First-principles data

Crystal; Space group; System; Method; Remark; Result
Si; #227; C dopant at an Si lattice site, 1/2⟨110⟩{001} Lomer edge dislocation,, Burgers vector 1/2⟨110⟩, line along ⟨110⟩, glide plane (001), core structure: 5/7 ring, one defect per 15.4 Å of line; r²SCAN; "this method missed its lab check; the crystal between the cell's cores is strongly sheared"; binding energy to the dislocation (positive if they attract, charge 0) 1.87 eV
Mo; #229; S on an interstitial site at the 90° (edge) 1/2⟨111⟩ dislocation, 1/2⟨111⟩(110) slip system, dislocation line along ⟨112⟩, one defect every 7.7 Å along the dislocation; RPBE on PBEsol geometries; the same calculation in r2SCAN missed its lab check in other metals; binding energy to the dislocation (positive if they attract) 4.40 eV
Ge; #227; Cl interstitial at the 90° Shockley partial dislocation, Burgers vector 1/6⟨112⟩, line along ⟨110⟩, glide plane (111), core structure: glide set, with the double-period reconstruction, one defect per 16.1 Å of line; dielectric-dependent r2SCAN hybrid on r2SCAN geometries; "the same calculation in r2SCAN missed its lab check in Si; an electronic state is unsure"; binding energy to the dislocation (positive if they attract, Fermi level at mid-gap, charge -1 at the core and +1 in the bulk) 1.62 eV
GaAs; F-43m; Mn on Ga's site at the As core of the 30° Shockley partial, Burgers vector 1/6⟨112⟩, line along ⟨110⟩, glide plane (111), core structure: glide set, with its core atoms paired along the line, one defect per 16.0 Å of line; r²SCAN; "this method missed its lab check in Si; includes the potential of a charged line, which depends on the cell"; "binding energy to the dislocation (positive if they attract, Fermi level 0.1 eV above the valence band) 0.65 eV; binding energy to the dislocation (positive if they attract, Fermi level 0.65 eV above the valence band) 0.52 eV"
SiC; #186; substitutional S on the C site at the Si core of the basal 30° Shockley partial dislocation, 4H polytype, Burgers vector 1/3⟨1-100⟩, line along ⟨11-20⟩, glide plane (0001), core structure: glide set, with its core atoms paired along the line, one defect per 12.3 Å of line; r²SCAN; this method missed its lab check in Si; "binding energy to the dislocation (positive if they attract, charge +2) 0.83 eV; binding energy to the dislocation (positive if they attract, charge +1) 0.98 eV; binding energy to the dislocation (positive if they attract, charge 0) 1.03 eV"
Ru; P63/mmc; Sn on Ru's site at the basal ⟨a⟩ edge dislocation, Burgers vector 1/3⟨11-20⟩, line along ⟨1-100⟩, glide plane (0001), one defect per 9.3 Å of line; RPBE on PBEsol geometries; the same calculation in r2SCAN missed its lab check in other metals; binding energy to the dislocation (positive if they attract) 1.93 eV
GaN; #186; substitutional Ni on the Ga site at a pure-edge threading dislocation (b = a), Burgers vector 1/3⟨11-20⟩, line along [0001], glide plane (1-100), core structure: 5/7 ring, one defect per 10.4 Å of line; r²SCAN; this method missed its lab check in Si; "binding energy to the dislocation (positive if they attract, Fermi level 51% of the way up the gap, charge +1 at the core and 0 in the bulk) 1.92 eV; binding energy to the dislocation (positive if they attract, charge 0) 1.88 eV"